Simulation summary

An O atom (bonded to 1 In, 1 Ga and 2 Zn; 2.90 Å from the defect) at an O vacancy holding one H (charge -1; as H on metal; the missing O was bonded to 3 In; nearest metals In at 1.9 Å, In at 2.2 Å, In at 2.2 Å, Zn at 3.5 Å and Zn at 3.5 Å) in amorphous In-Ga-Zn oxide (In:Ga:Zn = 3:1:2) was studied in HSE06 on r²SCAN geometries (remark: such values missed their lab check; a learned potential made the glass; it may ionize in a larger cell; metals trap two of the electrons, and in HSE06 such forms are almost never as stable as charge +1; includes a lasting rearrangement of the glass; the sign means little, as η is near 1), where its quadrupole coupling C_Q of ¹⁷O equals -3.18 MHz.

Within RPBE on rescaled r²SCAN geometries, cleavage through a sheet of S on Cu sites in the (111) plane of Cu (space group Fm-3m) (18.09 S per nm² or 1 per primitive cell of the plane, neutral cell, cut between atomic planes 2.06 Å apart) (remark: the same calculation in r2SCAN missed its lab check) is found to have a change in the relaxed work of separation per S atom (its segregation energy from the crystal to the new surface, negative if it embrittles) of -0.67 eV and a relative change in the relaxed work of separation (from the pure crystal's) of -82.8 %.

A Ga atom (bonded to 5 O at 1.91 to 2.07 Å) in amorphous Ga-Zn oxide (Ga:Zn = 5:1) (defect-free, quenched sample 6) was studied in LAK on r²SCAN geometries (remark: such values missed their lab check; a learned potential made the glass; the sign means little, as η is near 1), where its quadrupole coupling C_Q of ⁷¹Ga equals -13.9 MHz.

Within LAK on r²SCAN geometries, an In atom (neighbours O at 2.07, 2.08, 2.16, 2.18, 2.51 and 2.60 Å; nearest metal Zn at 3.01 Å; 6.13 Å from the defect) at an O vacancy holding one H (charge 0; as H on metal; the missing O was bonded to 3 In; nearest metals In at 1.9 Å, In at 2.3 Å, In at 2.8 Å, In at 3.1 Å and Ga at 3.1 Å) in amorphous InGaZnO_x (In/Ga/Zn molar ratio 4/1/1) (remark: not checked against measurements; a learned potential made the glass; the structure isn't a minimum in HSE06; the isotropic part lacks core polarization; this form is never the stable one in HSE06) is found to have an isotropic ¹¹⁵In hyperfine coupling of 64.5 MHz, a principal ¹¹⁵In hyperfine value (smallest in size) of 62.4 MHz, a principal ¹¹⁵In hyperfine value (middle in size) of 62.8 MHz and a principal ¹¹⁵In hyperfine value (largest in size) of 68.4 MHz.

the reactant complex of the gas-phase oxidative addition Rh(EtCp)(CO) + HF → RhH(EtCp)F(CO) (spin multiplicity 1) was studied in PBE0-D3(BJ)//ωB97X-D3(BJ) (remark: not checked against measurements), where its enthalpy at 298 K relative to the separated reactants equals -28.1 kJ/mol.

CHCHCHCHC adsorbed on the Pt(111) surface was studied in r²SCAN+rVV10//rev-vdW-DF2 (remark: the same calculation in rev-vdW-DF2 missed its lab check), where its formation energy (against CH4(g) and H2(g)) equals 4.87 eV.

Within ωB97M-V//r²SCAN+rVV10, the ligand transfer Cl* + Hacnac → acnac* + HCl (acnac = 4-iminopent-2-en-2-olate), which hands acnac to a top Mg atom (originally bonded to 5 Cl) on MgCl2 (10-14) surface (A = 1.56 nm² per surface cell) (remark: not checked against measurements; the product has a lower form) is found to have a reaction energy (from the separated reactants to the separated products) of 0.51 eV and a desorption energy of the gaseous product of 0.46 eV.

Within DD-PBE0 on HSE06 geometries, a complex of Zr on the Si site and Hf on the Si site in α-quartz SiO2 (charge +1, spin 1/2, about C1 symmetry, nucleus: Zr with 6 O at 1.90 to 2.82 Å, part of the defect, 2.19 Å from the atom with the most spin) is found to have a quadrupole coupling eQVzz/h of ⁹¹Zr of -64.9 MHz and a net spin on the atom (in its Voronoi cell) of -0.019 electrons.

An In atom (bonded to 6 O at 2.07 to 2.35 Å) in amorphous InGaZnO_x (In/Ga/Zn molar ratio 5/1/6) (no defects, quench #5) was studied in LAK on r²SCAN geometries (remark: such values missed their lab check, which had only other elements; a learned potential made the glass), where its quadrupole coupling C_Q of ¹¹⁵In equals -208 MHz.

Within r²SCAN on HSE06 geometries, a complex of B on the Si site and Al on the Si site in 4H-SiC (4H polytype, charge -1, spin 1/2, on the hexagonal site of Si and the quasi-cubic site of Si, about Cs symmetry, nucleus: C with 1 B at 1.60 Å, 2 Si at 1.86 to 1.87 Å and 1 Al at 2.02 Å, 3.19 Å from the atom with the most spin) is found to have a net spin on the atom (in its Voronoi cell) of 0.060 electrons.

Within optB88-vdW//rev-vdW-DF2, the reaction Hf(CH3)2Cp2(g) + 3 H2(g) + 2 SiH4(g) → HfSi2(s) + 9/2 C2H4(g) + 3 CH4(g) (remark: this method missed its lab check, putting depositions too far uphill) is found to have an electronic reaction energy of -2.16 eV, a reaction free energy with each gas at 1 bar (200 °C) of -2.70 eV, a reaction free energy with each gas at 1 bar (300 °C) of -2.99 eV and a reaction free energy with each gas at 1 bar (400 °C) of -3.26 eV.

Within ωB97X-D3(BJ), the initial complex of SnCl2 with AlH(CH3)2 on the gas-phase ligand-exchange pathway to SnHCl + Al(CH3)2Cl (spin multiplicity 1) is found to have a Sn-Cl distance (bond that the reaction breaks) of 2.60 Å, a Sn-Cl Mayer bond order (bond that the reaction breaks) of 0.50, a Al-H distance (bond that the reaction breaks) of 1.59 Å, a Al-H Mayer bond order (bond that the reaction breaks) of 0.96, a Sn-H distance (bond that the reaction forms) of 3.21 Å and a Sn-H Mayer bond order (bond that the reaction forms) of 0.00.

Within r2SCAN meta-GGA, a Ga vacancy near the interface of SiO2 on GaN(1-100) (6.3 Å into the GaN from interface 1, at a site bonded to 4 N) (remark: one site in one model; one charge is only metastable; the defect moves or rebonds away from this site; the same calculation in HSE06 missed its lab check) is found to have a transition level above valence band of GaN (+4/+3) of -0.53 eV.

Zr on C's site in C (space group Fd-3m) (charge +1, spin 1/2, about Cs symmetry, nucleus: Zr with 12 C at 1.90 to 2.65 Å, part of the defect, 1.9 Å from the atom with the most spin) was studied in DD-PBE0 on HSE06 geometries, where its quadrupole coupling eQVzz/h of ⁹¹Zr equals 31.6 MHz and its net spin on the atom (in its Voronoi cell) equals 0.167 electrons.

Within r2SCAN meta-GGA, an O atom (bonded to 4 Zn; 3.46 Å from the defect) at interstitial H (charge -1; as H on metal; nearest metals Zn at 1.6 Å, Ga at 2.2 Å, Ga at 2.6 Å, Ga at 3.0 Å and Zn at 3.1 Å) in amorphous In-Ga-Zn oxide (In:Ga:Zn = 1:1:4) (remark: such values missed their lab check; a learned potential made the glass; usually not the lowest form at this charge; includes a lasting rearrangement of the glass) is found to have a quadrupole coupling C_Q of ¹⁷O of 1.40 MHz and a field-gradient asymmetry η of 0.42.

N on O's site next to Si on Zn's site in wurtzite ZnO (space group P63mc) (charge +1, Cs symmetry, local vibrational mode: the 3rd highest of 10, mainly a stretch of O-Si) was studied in RPBE at r²SCAN's lattice (remark: its lab check passed, but had no case like this), where its harmonic wavenumber equals 761 cm-1.

Within LC-ωPBE-D3(BJ)/SMD//B3LYP-D4 with no outer waters and a literature proton hydration energy, the ionization of [Ge(C3H2O4)2(H2O)2] in water to its conjugate base [Ge(C3H2O4)2(OH)(H2O)]⁻ and H⁺ (ligand, in any protonation state: malonate) (remark: the same calculation in ωB97M-V/SMD missed its lab check; the method's mean absolute error on like measurements is 4.1 log units) is found to have a pKa at 25 °C of -4.0.

Within r²SCAN on r²SCAN+rVV10 geometries, the reaction Si-N + CH3OH → Si-OCH3 + H-N of one molecule with one Si-N bond in glassy Si2N2O (cleavage of one typical 1.69 Å bond between the attacked Si (bonded to 1 O, 3 N) and N (bonded to 3 Si, at 90° and 156° to the cleaved bond)) (remark: barely checked against measurements; a learned potential made the glass; other bonds change too; probably about 0.2 eV too low, to judge by coupled cluster on molecules; includes the molecule's move from another atom, where it may react more easily; the attacked bond doesn't fully break) is found to have an activation barrier (from the molecule's lowest state beside the bond) of 1.73 eV.

a Si vacancy near the Si4O5N2/Si(001) interface (site bonded to 1 O + 3 Si, 1.0 Å into Si from interface 1) was studied in HSE06 hybrid DFT (remark: one site in one model), where its net spin moment (charge state 0) equals 0.00 μB and its shortest distance across the vacancy, O-Si (charge state 0) equals 1.72 Å.

Within GGA-PBEsol, the band of the C-O stretch of CO bonded to W (the higher in wavenumber of 2 such; one mode per cell) at the reacting site before the step W(CO)5* → W(CO)4* + CO* (earlier: W(CO)6 dissociates at its bond to CO) on clean Ru(0001) (A_cell = 1.0 nm²) (remark: not checked against measurements) is found to have an infrared intensity (per cell, field normal to the surface) of 660 km/mol.

The band of the bend of OH bonded to Ti (mixed with the torsion of OH bonded to Ti; the highest in wavenumber of 4 such; 2 modes per cell) on hydroxylated anatase TiO2(001), with 4.7 terminal OH per nm² (1.3 nm² cell) was studied in r²SCAN+rVV10 (remark: such values missed their lab check in r2SCAN+rVV10; the real surface's full reconstruction is left out), where its harmonic wavenumber (intensity-weighted mean) equals 989 cm-1 and its harmonic wavenumber with D in place of H equals 725 cm-1.

In on Al's site in Ti2AlC (space group P63/mmc) was studied in RPBE on r²SCAN geometries (remark: not checked against measurements), where its solution energy (against bulk In and bulk Al) equals 0.25 eV.

A C atom (bonded to 4 F) of intact adsorbed CF4 on clean (-111)-oriented monoclinic ZrO2 surface (adsorbed at an areal density of 0.75/nm²) was studied in PBEsol ΔSCF on r²SCAN+rVV10 geometries (remark: not checked against measurements; less sure, as electrons probably drifted into a level that the hole pulls down), where its core-level C 1s binding-energy shift (relative to C bonded to 4 F in gaseous CF4) equals -0.57 eV.

A Ga atom (neighbours O at 1.89, 1.89, 1.90 and 2.16 Å; H at 1.69 Å; nearest metal Ga at 3.09 Å; 1.69 Å from the defect) at interstitial H (charge -1; as H on metal; nearest metals Ga at 1.7 Å, In at 2.2 Å, In at 2.8 Å, Ga at 2.9 Å and Ga at 3.1 Å) in amorphous In-Ga-O with In:Ga = 2:1 was studied in r²SCAN ΔSCF (remark: not checked against measurements; a learned potential made the glass; the structure isn't a minimum in HSE06; usually not the lowest form at this charge; without the cell's charged background, about 0.2 eV higher per unit of positive charge), where its core-level Ga 2p binding-energy shift (relative to its element's mean in the defect-free film) equals -0.33 eV.